Computed values

Crystal, Symmetry, Theory, Result
HfTiCSb, P-3m1, r2SCAN, mean Bader charge (Hf) 1.67 e; mean Bader charge (Ti) 1.51 e; mean Bader charge (C) -2.18 e; mean Bader charge (Sb) -1.00 e
Ru3ZrRa4O12, R-3m, r2SCAN, mean Bader charge (Ra) 1.65 e; mean Bader charge (Zr) 2.60 e; mean Bader charge (Ru) 1.73 e; mean Bader charge (O) -1.20 e
CaLa2Se3, Immm, r2SCAN+rVV10, mean Bader charge (Ca) 1.45 e; mean Bader charge (La) 1.56 e; mean Bader charge (Se) -1.52 e
C12H7Cl2NO6, Pc, r2SCAN+rVV10, mean Bader charge (C) 0.54 e; mean Bader charge (H) 0.36 e; mean Bader charge (O) -1.21 e; mean Bader charge (N) -1.37 e; mean Bader charge (Cl) -0.22 e
Y5Ge3, I4/mcm, r2SCAN, mean Bader charge (Y) 1.39 e; mean Bader charge (Ge) -2.22 e
CaMg3Bi3, R-3, r2SCAN+rVV10, mean Bader charge (Ca) 1.40 e; mean Bader charge (Mg) 1.50 e; mean Bader charge (Bi) -1.96 e
NbO2F, Amm2, r2SCAN, mean Bader charge (Nb) 2.97 e; mean Bader charge (O) -1.12 e; mean Bader charge (F) -0.73 e
MgAg2Zn, I-4m2, r2SCAN, mean Bader charge (Mg) 1.57 e; mean Bader charge (Ag) -0.73 e; mean Bader charge (Zn) -0.11 e
AlZr2Mg, P4/mmm, r2SCAN, mean Bader charge (Mg) 1.43 e; mean Bader charge (Zr) 0.13 e; mean Bader charge (Al) -1.69 e
ordered W0.5Mo0.5Se2, P-3m1, r2SCAN+rVV10, mean Bader charge (W) 1.17 e; mean Bader charge (Mo) 1.06 e; mean Bader charge (Se) -0.56 e
Sn2InTlBr6, R3, r2SCAN+rVV10, mean Bader charge (Tl) 0.71 e; mean Bader charge (In) 0.74 e; mean Bader charge (Sn) 1.16 e; mean Bader charge (Br) -0.63 e
V2NbO6, P1, r2SCAN+U, mean Bader charge (Nb) 2.82 e; mean Bader charge (V) 2.10 e; mean Bader charge (O) -1.17 e
GdNa3I3Br3, R3, r2SCAN+rVV10, mean Bader charge (Na) 0.87 e; mean Bader charge (Gd) 1.96 e; mean Bader charge (I) -0.74 e; mean Bader charge (Br) -0.79 e
Hf3S, Cmcm, r2SCAN, mean Bader charge (Hf) 0.56 e; mean Bader charge (S) -1.68 e
GaIrBa6, Pm, r2SCAN, mean Bader charge (Ba) 0.43 e; mean Bader charge (Ir) -1.89 e; mean Bader charge (Ga) -0.70 e
Rh3Mn3Se8, R-3m, r2SCAN, mean Bader charge (Mn) 1.12 e; mean Bader charge (Rh) 0.39 e; mean Bader charge (Se) -0.57 e
GaTl5Cl6, C2/m, r2SCAN+rVV10, mean Bader charge (Tl) 0.73 e; mean Bader charge (Ga) 0.74 e; mean Bader charge (Cl) -0.73 e
Lu2W3O12, Pbcn, r2SCAN, mean Bader charge (Lu) 2.33 e; mean Bader charge (W) 3.00 e; mean Bader charge (O) -1.14 e
LuK3Sb2O6, P-3m1, r2SCAN, mean Bader charge (K) 0.83 e; mean Bader charge (Lu) 2.25 e; mean Bader charge (Sb) 1.73 e; mean Bader charge (O) -1.37 e
VUTlO6, C2, r2SCAN, mean Bader charge (Tl) 0.88 e; mean Bader charge (U) 3.02 e; mean Bader charge (V) 2.25 e; mean Bader charge (O) -1.02 e
Ga5Ag3, Pmm2, r2SCAN, mean Bader charge (Ag) -0.12 e; mean Bader charge (Ga) 0.07 e
C4H10ClN, Pnma, r2SCAN+rVV10, mean Bader charge (C) 0.15 e; mean Bader charge (H) 0.13 e; mean Bader charge (N) -1.14 e; mean Bader charge (Cl) -0.75 e
SnCu2Cs3Br9, P-3m1, r2SCAN+rVV10, mean Bader charge (Cs) 0.85 e; mean Bader charge (Cu) 0.72 e; mean Bader charge (Sn) 1.46 e; mean Bader charge (Br) -0.60 e
Cu2Rb2Si8O19, P21/m, r2SCAN+U, mean Bader charge (Rb) 0.91 e; mean Bader charge (Cu) 1.25 e; mean Bader charge (Si) 3.34 e; mean Bader charge (O) -1.63 e